RuB (space group P-6m2) by HSE06 hybrid DFT -> density of states within about 0.4 eV of the Fermi level 0.214 states/eV per atom
Co₇PdNi₂ (space group P3m1) by WC -> density of states within about 0.4 eV of the Fermi level 0.993 states/eV per atom, spin polarisation near the Fermi level -61.67 %, largest spin moment on one atom 1.773 μB
ZrIBr₂ (space group Cmcm), Se_Br center, site fraction 1/16 by r²SCAN-L -> density of states within about 0.4 eV of the Fermi level 0.232 states/eV per atom
BaPd₆Ge₄ (space group P6̄m2), Sn_Ge center (9-fold site), site fraction 1/12 by r2SCAN meta-GGA -> density of states within about 0.4 eV of the Fermi level 0.410 states/eV per atom
Fe₂Co₅Ge (space group Pbam), Si_Ge center, site fraction 1/4 by DFT (PBEsol) -> density of states within about 0.4 eV of the Fermi level 0.954 states/eV per atom, spin polarisation near the Fermi level -12.15 %, net spin moment of the cell 42.7 μB, largest spin moment on one atom 2.578 μB
La4Pt3Ag (space group Pmm2) by DFT (PBEsol) -> density of states within about 0.4 eV of the Fermi level 0.782 states/eV per atom
Ti6Rh7Al16 (space group Fm-3m), Pt substituting for Rh (site 1 of 2), 1 in 7 by HSE06 hybrid DFT -> density of states within about 0.4 eV of the Fermi level 0.359 states/eV per atom
LaCu₂Sb₂ (space group Cmme) by r2SCAN meta-GGA -> density of states within about 0.4 eV of the Fermi level 0.268 states/eV per atom
YPt₄GaAl₂ (space group R3̄m), V_Y (q = 0) center, periodic cell with 32 atoms by TM -> density of states within about 0.4 eV of the Fermi level 0.343 states/eV per atom
Pt₃S₂Se₂Te₂ (space group P3m1) by optB88-vdW -> density of states within about 0.4 eV of the Fermi level 0.326 states/eV per atom
NbW₃S₆Se₂ (space group Imm2), As_Se center, site fraction 1/4 by r²SCAN+D3(BJ)-ATM+SOC -> density of states within about 0.4 eV of the Fermi level 0.388 states/eV per atom
NbRu2Al (space group Fm-3m), W substituting for Nb, 1 in 8 by OFR2 -> density of states within about 0.4 eV of the Fermi level 0.266 states/eV per atom
MgNi (space group P6₃/mmc) by HSE06 hybrid DFT -> density of states within about 0.4 eV of the Fermi level 0.434 states/eV per atom
La₂HfRh₄Ge₃ (space group P4̄m2), V_Rh (q = 0) center (site 2 of 3), periodic cell with 30 atoms by r2SCAN meta-GGA -> density of states within about 0.4 eV of the Fermi level 0.589 states/eV per atom
Nb5AsTe2 (space group P1), middle pair by HSE06 hybrid DFT -> density of states within about 0.4 eV of the Fermi level 0.460 states/eV per atom
Ta8Nb2C5 (space group P-1), Ti substituting for Ta (site 1 of 4), 1 in 16 by r2SCAN meta-GGA -> density of states within about 0.4 eV of the Fermi level 0.278 states/eV per atom